First-principles data

ferroelectric orthorhombic HfO2, Fe substitutional on Hf (Fe_Hf)
functional: r2SCAN with HSE06 band edges
remark: such peaks were too low in GaN; this method missed its lab check on levels
emission peak if radiative (hole capture at charge -2): 2.74 eV